Calculated properties

| Formula | Space group | Theory | Result |
|---|---|---|---|
| Cu₂F₄OV | Cmcm, no. 63 | PBE+U | lattice constant a 4.028 Å; lattice constant b 10.69 Å; lattice constant c 10.04 Å |
| CCo₃CrNd | P6/mmm, no. 191 | DFT (PBE) | lattice constant a 5.115 Å; lattice constant c 6.796 Å |